When Pd$_{2}$SnBi$_{2}$ in P-3m1 is calculated with r2SCAN+rVV10, the computed E$_{gap}$ is 0.0 eV. We ran r²SCAN on NiMnO$_{3}$ in C2/m and found that its shear modulus G is 74 GPa and its E is 196 GPa. We ran r2SCAN+U on MnFeSbO6 in Pmn21 and found that its atomic volume is 11 Å^3/atom. When Co3Pt4Sb in I4/mmm is calculated with r²SCAN, the bulk modulus B$_{0}$ is 195 GPa. We ran r²SCAN on the (210) surface of Ti2MnCo in Fm-3m and found that its surface energy σ is 2.5 J/m². We ran r²SCAN on La$_{2}$Co$_{4}$Cu$_{5}$Ag in Cmmm and found that its bulk modulus B$_{0}$ is 108 GPa. When Na$_{2}$CdSiO$_{4}$ in Pc is calculated with HSE06, the computed E$_{gap}$ is 4.2 eV. When Fe$_{2}$Co$_{3}$Sn in P-3m1 is calculated with r²SCAN, the maximum local moment m$_{max}$ is 3.16 Bohr magnetons, the magnetization is 1.68 T, the Fermi-level spin polarization magnitude is 82 % and the energy gain of the FM state over the most stable alternative spin configuration is 76 meV per magnetic atom. When ZnHfWO$_{6}$ in P-42$_{1}$m is calculated with r2SCANh, the atomic volume is 12 Å^3/atom. We ran r²SCAN on NaSbO3 in Cmcm and found that its formation energy from the elements is -1.7 eV atom⁻¹. We ran r²SCAN on Ca$_{2}$TiSe$_{4}$ in Fd-3m and found that its theoretical density is 3.82 g/cm³, its energy relative to competing phases is 164 meV per atom and its E$_{coh}$ is 4.43 eV atom⁻¹. When HfTi$_{3}$O$_{5}$ in P3 is calculated with r2SCAN+U (remark: the magnetic order is undecided), the net magnetization is 0.2 μ_B/atom.